{"formula": "o-HfO₂", "sg": "Pca2₁, No. 29", "case": "substitutional lutetium impurity at the hafnium site, charge +1, spin 1, about C1 symmetry, nucleus: Lu with 7 O at 2.13 to 2.39 Å, part of the defect, 2.35 Å from the atom with the most spin", "xc": "PBEsol on HSE06 geometries", "remark": "a lower, rearranged state exists; the electron may be partly the host's own", "site spin magnetisation (Voronoi-cell integration) [electrons]": 0.019}